Computed values

At the r2SCAN ΔSCF on r2SCAN+rVV10 geometries level, a surface Ru atom (bonded to H, 6 Al and 4 Ru, and to C of the adsorbate; 0.1 Å above the adsorbate-free surface's top heavy atom; one of 2 alike) beside reacted Ru(EtCp)2 (split into C14H17Ru (on Al and Ru) and H (on Ru)) on RuAl(110) (clean surface) (coverage 1.00 per nm²) (remark: its lab check passed, but had no case like this; other products may be lower) shows a Ru 3d5/2 CLS relative to the substrate component of 0.19 eV, an initial-state contribution to the substrate-referenced ruthenium 3d5/2 binding-energy shift of 0.27 eV and a final-state (screening) contribution to the Ru 3d5/2 binding energy shift from the substrate line of -0.08 eV.